- zinc-blende AlP in F-43m, -2% uniaxial strain along [001]: PBEsol lowest optical phonon at the zone centre (negative if imaginary) 433.9 cm⁻¹, mean lattice thermal conductivity at 300 K 84.77 W/(m K), lattice thermal conductivity across the c axis at 300 K 86.70 W/(m K), lattice thermal conductivity along the c axis at 300 K 80.91 W/(m K), mean lattice thermal conductivity at 300 K with a single isotope of each element 84.77 W/(m K); vs experimental value: unstrained AlP (cubic, F-43m): thermal conductivity = 92 W/(m K); unstrained AlP (zincblende, F-43m): thermal conductivity = 0.9 W/(cm K)